Computed values

tetragonal HfTi5Zr2O2 (space group I4/mmm) by AM05 (remark: doubtful: it includes the strain energy of another functional's geometry) -> alloy formation enthalpy from the Pm-3m parent compounds Hf3ZrO and Ti3ZrO 13.01 meV atom⁻¹